formula & space group & case & method & remark & result & experimental value \\
\hline
In$_2$GaN$_3$ & No. 36 & (100) slab, 5.2 Å film & DFT-PBE & - & surface energy σ 1.44 J m⁻² & - \\
Hf$_2$WTi$_2$C$_5$ & No. 160 & - & DFT-PBEsol & - & formation energy from the elements -0.77 eV atom⁻¹ & - \\
LiZn$_3$ & No. 194 & Cu$_{Li}$, 1 in 6 & DFT-PBEsol & doubtful & substitution energy 0.34 eV & - \\
Hf3ZrC2N2 & I4/mmm & S substituting for N, 1 in 8 & DFT-PBEsol & doubtful: two programs disagree under PBEsol & substitution energy 2.18 eV & - \\
Cd$_2$BiSbGa$_2$S$_8$ & No. 5 & - & DFT-PBEsol & - & harmonic mean of the directional hole effective masses 0.743 m_e & - \\
rhombohedral CrCl3 & R-3 & sheet, 1 layer & rev-vdW-DF2 & - & total magnetic moment per atom 0.75 μB/atom & - \\
GaAlP$_2$ & No. 160 & (11$\bar{2}$0) slab, 11.6 Å film & DFT-PBEsol & - & surface energy σ 0.94 J m⁻² & - \\
Hg2Mg3ZnSe6 & P1 & - & RPBE & - & mean atomic volume 29.0 A^3/atom & - \\
Sn$_3$Se$_2$S$_4$ & No. 2 & two-dimensional (2D) nanosheet, 1 layer & r2SCAN+D3(BJ)-ATM & - & electron affinity (EA) 5.19 eV & - \\
GaInO$_3$ & No. 148 & - & DFT-PBEsol & - & bulk modulus K 189 GPa & - \\
GaInAsSb & No. 160 & - & revPBE & - & near-Fermi-level density of states (DOS, window half-width ≈ 0.2 eV) 0.102 states/eV per atom & - \\
In$_4$GaSb$_5$ & No. 44 & - & DFT-PBEsol & - & mean atomic volume 33.4 A^3/atom & - \\
SnSi & No. 51 & (100) slab, 8.4 Å film, hydrogen-capped & DFT-PBE & - & ionization potential 4.59 eV & - \\
LiCuSn$_2$ & No. 164 & (11$\bar{2}$0) slab, 8.5 Å film & DFT-PBE & - & surface energy σ 0.65 J m⁻² & - \\
FeCoNi & No. 107 & Pt$_{Co}$, 1 in 9 & DFT-PBE & - & near-Fermi-level density of states (DOS, window half-width ≈ 0.4 eV) 1.073 states/eV per atom; spin polarization near the Fermi level -52.99 %; total magnetization of the cell 42.26 μ_B; maximum site-projected spin moment 2.591 μ_B & - \\
wurtzite GaAs & P63mc & - & PET-OMat-S+D3(BJ) (machine-learned potential) & - & formation energy from the elements -0.29 eV atom⁻¹ & GaAs (F-43m): formation enthalpy -71 kJ/mol (298 K) \\
B1 HfC & - & (001) slab, 4.6 Å film & DFT (r2SCAN) & - & work function 3.10 eV & HfC (Fm-3m): work function 3.47 eV (298 K) \\
ZnCdAl$_4$O$_8$ & No. 216 & neutral v$_{Al}$, 28-atom cell & DFT-PBE & doubtful & total magnetization of the cell 3.002 μ_B & - \\
In$_3$P$_2$As & No. 156 & neutral In$_{i}$, 24-atom cell, from the pure elements & DFT-PBEsol & doubtful: it includes the strain energy of another functional's geometry & ΔE$_f$ 2.34 eV & - \\
Sr$_2$SbPSe$_6$ & - & two-dimensional (2D) nanosheet & MS2 & doubtful: it includes the strain energy of another functional's geometry & enthalpy of mixing from the two-dimensional end members SrSbSe$_3$ and SrPSe$_3$ of the same structure type 10.80 meV/atom & - \\
Ga$_3$PAs$_2$ & No. 44 & (010) slab, 11.8 Å film & DFT-PBE & - & ionization potential 4.84 eV & - \\
CuAl2-type Zr$_2$Ni & - & (101) slab, 10.2 Å film & DFT-PBE & - & near-Fermi-level density of states (DOS, window half-width ≈ 0.2 eV) 1.196 states/eV per atom & - \\
SnAl$_2$GeO$_6$ & No. 146 & - & LAK & - & effective mass of electrons 0.75 m_e & - \\
VMo$_4$ & No. 69 & (010) slab, 8.9 Å film & DFT-PBE & - & work function 4.58 eV & - \\